Crystal, Space group, Case, Theory, Remark, Isotropic ⁶⁹Ga hyperfine coupling a [MHz], Axial ⁶⁹Ga hyperfine coupling b (A∥ = a + 2b) [MHz]
monoclinic InGaZnO4 (IGZO), "P2/m, No. 10", "nitrogen atom occupying an oxygen lattice site, Ga and Zn ordered in rows, charge 0, spin 1/2, on the O site with 2 Ga and 2 Zn at a mean 2.03 Å, about Cs symmetry, nucleus: Ga with 4 O at 1.87 to 2.20 Å and 1 N at 1.92 Å, 1.92 Å from the atom with the most spin, mean of 2 alike", PBEsol on HSE06 geometries, the isotropic part lacks core polarization, -112, 1.33